Crystal  Space group  System  Functional  Remark  Result
cubic Ti3Sn  #221  under +3.38% shear between [110] and [001]  DFT (LDA)  doubtful  mean carrier speed at the Fermi energy 1.985 10⁵ m/s
rhombohedral titanium(IV) selenide (TiSe2)  #166  biaxially strained by +0.8% in the (0001) plane  SOGGA  -  mean carrier speed at the Fermi energy 3.659 10⁵ m/s
tetragonal ZrNbMn2  #123  -  DFT-PBEsol  doubtful  mean carrier speed at the Fermi energy 3.639 10⁵ m/s
tetragonal MgSc2Fe  #123  biaxially strained by -1% in the (001) plane  TM  doubtful  mean carrier speed at the Fermi energy 3.342 10⁵ m/s
VPt3  Pm-3m  at 3 GPa  v2-sregTM  doubtful  mean carrier speed at the Fermi energy 2.748 10⁵ m/s
tetragonal TiRh  -  -  TM  -  mean carrier speed at the Fermi energy 3.461 10⁵ m/s
tetragonal PdCu2Si  #123  -  WC  doubtful  mean carrier speed at the Fermi energy 7.575 10⁵ m/s
tetragonal Ag2NiAu  #123  at a pressure of 4.5 GPa  DFT (LDA)  -  mean carrier speed at the Fermi energy 5.080 10⁵ m/s
Ge3Sn  Fm-3m  -  optB88-vdW  doubtful  mean carrier speed at the Fermi energy 10.76 10⁵ m/s
YAu2Al  Fm-3m  -  DFT (r2SCAN)  doubtful  mean carrier speed at the Fermi energy 8.508 10⁵ m/s
cubic AuSnSb  #216  -  r²SCAN+D3(BJ)  -  mean carrier speed at the Fermi energy 6.513 10⁵ m/s
alpha-Ta2C  P-3m1  +3.38% shear strain between [1-100] and [0001]  DFT-PBEsol  -  mean carrier speed at the Fermi energy 4.038 10⁵ m/s; energy difference ΔE with respect to the unstrained lattice 5.889 meV per atom; tangential stress 3.807 GPa